Simulation summary

compound	space group	theory	result
MgHgS2	R3m	DFT (r2SCAN)	highest polar longitudinal frequency 381 cm-1
Li2ZrTeO6	R3, No. 146	DFT (r2SCAN)	energy above hull 0.0 meV/atom; cohesive energy 5.12 eV/atom; density 5.10 g/cm³; formation energy with spin-orbit coupling -2.294 eV/atom